crystal	symmetry	theory	Reuss bulk modulus at room temperature from a machine-learning interatomic potential [GPa]	experiment
SnIrZr	F-43m	PET-OMAD, Reuss's bound at 300 K (on a structure that the potential relaxed and DFT didn't)	137	-
Bi2NdLiNa2	P3m1	PET-OMat, Reuss's bound at 300 K (on a structure that the potential relaxed and DFT didn't)	22	-
Zr5CuPb3	P63/mcm	a learned potential, Reuss's bound at 300 K, on a structure that the potential relaxed and DFT didn't	111.5	-
Ni6Co6BaB6	R-3m	a learned potential, Reuss's bound at 300 K, on a structure that the potential relaxed and DFT didn't	180.9	-
GdRh3B2	P6/mmm	a learned potential, Reuss's bound at 300 K, on a structure that the potential relaxed and DFT didn't	213.3	-
Y2Yb2Sb3	I213	a learned potential, Reuss's bound at 300 K, on a structure that the potential relaxed and DFT didn't	54.8	-
CuRbTe	P63/mmc	PET-OMAD, Reuss's bound at 300 K (on a structure that the potential relaxed and DFT didn't)	26	-
Zr5Si3C	P63/mcm	a learned potential, Reuss's bound at 300 K, on a structure that the potential relaxed and DFT didn't	147.4	-
Ni2Fe3B4	Immm	a learned potential, Reuss's bound at 300 K, on a structure that the potential relaxed and DFT didn't	194.2	-
LuB2C2	P4/mbm	a learned potential, Reuss's bound at 300 K, on a structure that the potential relaxed and DFT didn't	166.3	-
Pd2TbAsP	I4mm	a learned potential, Reuss's bound at 300 K, on a structure that the potential relaxed and DFT didn't	123.2	-
Zr5Rh3N	P63/mcm	a learned potential, Reuss's bound at 300 K, on a structure that the potential relaxed and DFT didn't	169	-
SrNi2As2	I4/mmm	a learned potential, Reuss's bound at 300 K, on a structure that the potential relaxed and DFT didn't	60.4	-
AlCoY2O6	R-3	PET-OMAD, Reuss's bound at 300 K, on a structure that the potential relaxed and DFT didn't	191.9	-
ErGeNbO6	P312	PET-OMat, Reuss's bound at 300 K, on a structure that the potential relaxed and DFT didn't	144.7	-
Li5Lu3Pd8	Pm-3m	a learned potential, Reuss's bound at 300 K, on a structure that the potential relaxed and DFT didn't	86.1	-
HgPd6MgB	F-43m	a learned potential, Reuss's bound at 300 K, on a structure that the potential relaxed and DFT didn't	157.6	-
ZnNa2GeSe4	I-42m	PET-OMAD, Reuss's bound at 300 K (on a structure that the potential relaxed and DFT didn't)	25	-
AlHo2Si2	P4/mbm	a learned potential, Reuss's bound at 300 K, on a structure that the potential relaxed and DFT didn't	92.7	-
Pb3La4	I-43d	a learned potential, Reuss's bound at 300 K, on a structure that the potential relaxed and DFT didn't	50.8	-
TcY3	Pnma	a learned potential, Reuss's bound at 300 K, on a structure that the potential relaxed and DFT didn't	61.5	-
full-Heusler SnNi2Sc	-	PET-OMAD, Reuss's bound at 300 K (on a structure that the potential relaxed and DFT didn't)	126	-
LiNO3	R-3c	PET-OMAD, Reuss's bound at 300 K (on a structure that the potential relaxed and DFT didn't)	34	bulk modulus = 40 GPa
CoVB3	Cmcm	a learned potential, Reuss's bound at 300 K, on a structure that the potential relaxed and DFT didn't	275.7	-